Formula; Symmetry; Method; Formation energy [eV atom⁻¹]
Pr6Mg23C; Fm-3m; r2SCAN; -0.13
monoclinic TlMn3(BO3)4; C2, #5; r2SCAN+U; -2.18
orthorhombic V3MnFe2; Cmmm, #65; r2SCAN; -0.12
tetragonal CaPtAuGe2; P4/nmm, #129; r2SCAN; -0.67
trigonal Fe4CoIr7; P-3m1, #164; r2SCAN; -0.05
monoclinic C8H4Cu3N7; C2/c, #15; r2SCAN+rVV10; 0.15
triclinic Cs2SnP4O13; P-1, #2; r2SCAN; -2.35
trigonal TlAgTcCl6; P-31c, #163; r2SCAN+rVV10; -1.01
monoclinic In2SnSbTe4; P2/m, #10; r2SCAN+rVV10; -0.26
Zr2Ir5Ga; Pbam; r2SCAN; -0.85
FrRa2Nb3O10; P4/mmm; r2SCAN; -2.97
orthorhombic BaSr2TiO5; Immm, #71; r2SCAN; -3.21
orthorhombic Mn2FeGe3; Cmmm, #65; r2SCAN; -0.08
rhombohedral Ag2CuMnCl6; R3, #146; r2SCAN+U+rVV10; -0.88
Sr6AsP2N; P21/c; r2SCAN+rVV10; -1.13
hexagonal BaSr; P63/mmc, #194; r2SCAN; -0.03